Computed values

HISS predicts that the (1 1 0) surface plane of HgMnK₂Cl₆ in P1̄ (3.6 Å film) (remark: not the ground state) has an ionization potential of 6.68 eV. EAM (force field) gives AgCoZr₄ in P4/mcc a shear modulus (Hill average) of 22.93 GPa, a Young's modulus (Hill average) of 64.37 GPa, an elastic constant C11 of 128.7 GPa, an elastic constant C12 of 118.0 GPa, an elastic constant C13 of 89.37 GPa and an elastic constant C33 of 153.7 GPa. PBEsol gives Ga_Mg in wolframite-type magnesium molybdate in P2/c (1 in 4) a substitution energy of 2.87 eV. PBEsol predicts that Ga4Al2PAs5 in P1 has a calculated widest gap near the Fermi level of 0.930 eV and a calculated gap between filled and empty levels of 0.930 eV. N12 predicts that a (100) film of LaPtRhGe2 (about 8 Å thick (on the ordered crystal's own axes)) has a work function of 3.68 eV. rVV10 gives VTi₂Hf₂Se₁₀ in C2/m a lowest optical phonon at the zone centre (negative if imaginary) of 35.52 cm⁻¹. r2SCAN predicts that Al₂Co₂Ti in I4mm has a density of states within about 0.2 eV of the Fermi level of 0.685 states/eV per atom. LDA gives O_P (site 3 of 3) in Al₃Ga₄P₇ in R3 (1 in 21) (remark: doubtful: it includes the strain energy of another functional's geometry) a substitution energy of -0.78 eV. AM05 predicts that O substituting for N (next to 2 Ti and 4 Zr) in Zr3TiN4 in C2/m (6.25% O) has a density of states within about 0.4 eV of the Fermi level of 0.372 states/eV per atom. r2SCAN gives the (1 1 0) surface plane of Rh₂Cr in I4/mmm (9.4 Å film) a surface energy of 2.62 J/m2. r2SCAN+D3(BJ) gives Al₂K₂SeSTe₂ in C2 (remark: doubtful: it includes the strain energy of another functional's geometry) a formation energy of -1.14 eV/atom. PBEsol predicts that OsCrTlO₆ in P312 has an elastic constant C44 of 19.06 GPa, a largest spin moment on one atom of 1.733 μB, a Poisson's ratio (Hill average) of 0.249, a longitudinal speed of sound in a polycrystal of 3.417 km/s, a transverse speed of sound in a polycrystal of 1.976 km/s and an elastic Debye temperature of 271.0 K.